Simulation summary

Formula & Symmetry & Case & Functional & Result \\
\hline
cubic SrTiO3 & Pm-3m & - & a fit to the RPA's screening (on r2SCAN's bands) & inverse screening length 1.44 Å⁻¹ \\
NiGeO4 & I4_1md, No. 109 & - & r2SCAN+U & enthalpy of formation -1.24 eV atom⁻¹ \\
In3AsTe6 & P-1, No. 2 & - & r2SCAN+rVV10 & phonon mean-free-path at a normalised accumulated thermal conductivity of 0.5 at 300 K (Peierls–Boltzmann equation, r²SCAN) 19.2 nm; directionally averaged lattice thermal conductivity κ_l at 300 K for a monoisotopic composition (Peierls–Boltzmann equation, r2SCAN) 0.76 W m⁻¹ K⁻¹; four-phonon (4ph) share of scattering among the phonons responsible for heat transport at 300 K from the Peierls–Boltzmann equation in r2SCAN 7.4 %; lattice contribution to the thermal conductivity at 300 K, maximized over direction (Boltzmann equation, r2SCAN functional) 1.19 W m⁻¹ K⁻¹ \\
BiTa2O6F & Imma, No. 74 & carriers: electrons & HSE06 without spin-orbit coupling, over all directions & electron effective mass 0.65 m₀ \\